DFT results

ωB97M-V//ωB97X-D3(BJ) run on gaseous [AlI3]2, name: aluminium triiodide dimer finished: VIE = 9.27 eV
ωB97M-V//ωB97X-D3(BJ) run on gaseous Al(NEtMe)3, name: tris(ethylmethylamido)aluminium finished: VIE = 7.81 eV